Calculated properties

According to harmonic transition-state theory on r2SCAN+rVV10//rev-vdW-DF2, the reaction MoCl5* + Al* → MoCl4* + AlCl* on Mo(110) (remark: the same calculation in rev-vdW-DF2 missed its lab check on barriers; close to its periodic image, so may depend on the cell's size; only an estimate, as no saddle converged; further bonds break past the saddle) has a log₁₀(k<sub>1</sub>/s⁻¹), forward step, per site with θ = 1 for each adsorbed reactant, T = 200 °C of 7.1, a log₁₀(k<sub>1</sub>/s⁻¹), forward step, per site with θ = 1 for each adsorbed reactant, T = 300 °C of 8.1, a log₁₀(k<sub>1</sub>/s⁻¹), forward step, per site with θ = 1 for each adsorbed reactant, T = 400 °C of 8.8 and a lg(k<sub>rev</sub>/s⁻¹) at 300 °C, site-normalised, unit coverages of -1.2.